α-quartz SiO2 (space group P3221), S on O's site next to a vacancy of O, net spin 1 μB at charge -1 and 0 μB at charge -2, in a metastable form at charge -1 by HSE06 (remark: the same atoms are lower as another defect; it has rearranged away from the named sites; one vibration describes it poorly; such barriers missed their lab check, and real ones can be far lower) => classical thermal barrier for electron capture from the 1D configuration-coordinate model, starting charge state -1 0.56 eV, Marcus barrier for conduction-band electron capture by the -1 charge state 0.26 eV, Marcus barrier for valence-band hole capture by the -2 charge state 1.78 eV
elementary step W(C₂H₄)* + * → W* + C₂H₄* on W(110) by r²SCAN+rVV10//rev-vdW-DF2 (remark: the same calculation in rev-vdW-DF2 missed its lab check) => reaction barrier measured from the adsorbed reactant 0.44 eV
Si(110) surface with each topmost Si atom bonded to one H atom, etch step (*Si)SiF3 + HF(g) + NH3(g) → *SiH + NH3(g) + SiF4(g) (HF breaking the last Si-Si back bond, with NH3 as the proton's relay; once the site has reacted with 2 HF), computational cell spanning 1.25 nm² in the surface plane by RPBE//r²SCAN+rVV10 (remark: r2SCAN+rVV10 missed its lab check on barriers) => activation barrier (from an intermediate) 0.09 eV, E(TS) − E(separated reactants) 0.25 eV, ΔE_overall (maximum of later-state minus earlier-state energy, incl. desorption) 0.75 eV
gas-phase ion-pair formation e⁻ + Ru(dmbd)(CO)2 → Ru(dmbd)(CO)⁻ + CO⁺ + e⁻, dmbd: 2,3-dimethylbutadiene by ωB97M-V//ωB97X-D3(BJ) (remark: not checked against measurements) => thermochemical reaction threshold ΔE(0 K) 15.27 eV